Computed values

Crystal	Functional	Valence offset (film less substrate) [eV]	Conduction offset (film less substrate) [eV]
YScO3(100) (Pnma) on a La2Zr2O7(110) (Fd-3m) substrate	r2SCAN+rVV10 with HSE06 band edges	-0.383	0.373
CaO(100) (Fm-3m) on a BeSe(110) (F-43m) substrate, lattice match 2	r2SCAN+rVV10 with HSE06 band edges	1.19	3.16
ZnSe(110) (F-43m) on a Cu2HgGeS4(001) (I-42m) substrate, lattice match 2	r2SCAN+rVV10 with HSE06 band edges	-0.508	0.750
InSiTe3(0001) (P-31m) on a Ge(111) (Fd-3m) substrate	r2SCAN+rVV10 with HSE06 band edges	-0.695	-0.493
ZrSe2(0001) (P-3m1) on a Mg3Sb2(0001) (P-3m1) substrate	r2SCAN+rVV10 with HSE06 band edges	-1.02	-0.696
Sc4C3(100) (I-43d) on a SrO2(001) (I4/mmm) substrate	r2SCAN+rVV10 with HSE06 band edges	2.84	-0.900
ZnS(100) (F-43m) on a MgIn2S4(100) (Fd-3m) substrate	r2SCAN+rVV10 with HSE06 band edges	0.0960	0.773
ZnSe(110) (F-43m) on a Sb2S3(100) (Pnma) substrate	r2SCAN+rVV10 with HSE06 band edges	0.572	1.13